LC-ωPBE-D3(BJ)/SMD//B3LYP-D4 predicts that the aqueous cleavage of the P-O bond of PO(OH)2-OSi(OH)3 (a cluster model of phosphosilicate glass) by water (3 further explicit waters, in pure water, associative path) (remark: this method missed its lab check; in ωB97M-V/SMD it lies below a neighboring minimum, so is no barrier from that side) has a Gibbs energy of the second transition state relative to the separated reactants (H transfer, 25 °C) of 90.6 kJ/mol.
transition-state theory on rev-vdW-DF2//r²SCAN+rVV10 gives the reaction SiH3CH3(g) → SiH3* + CH3* (dissociative adsorption) at two bonded surface atoms (bare Ge and bare Ge) on otherwise hydrogen-terminated Ge(110) surface (surface supercell of 1.36 nm²) (remark: r2SCAN+rVV10 missed its lab check on barriers) a log10 of the rate of crossing the barrier in s⁻¹ (from the gas at 1 Torr, per free site, 300 °C) of -10.9, a log10 of the rate of crossing the barrier in s⁻¹ (from the gas at 1 Torr, per free site, 400 °C) of -9.1, a log10 of the rate of crossing the barrier in s⁻¹ (from the gas at 1 Torr, per free site, 500 °C) of -7.7, a log10 of the rate constant of crossing the barrier in s⁻¹ (from the adsorbed state, 300 °C) of -3.3, a log10 of the rate constant of crossing the barrier in s⁻¹ (from the adsorbed state, 400 °C) of -1.0 and a log10 of the rate constant of crossing the barrier in s⁻¹ (from the adsorbed state, 500 °C) of 0.6.